Simulation summary

## CsLaO$_{8}$Se$_{2}$ (P$\bar{3}$m1)
PBEsol results
remark: without LO-TO splitting
top zone-centre optical mode: 945 cm⁻¹

## AlB$_{4}$N$_{3}$P$_{2}$ (Imm2)
PET-MAD-S 1.6 (machine-learned potential) results
remark: without LO-TO splitting
top zone-centre optical mode: 1017 cm⁻¹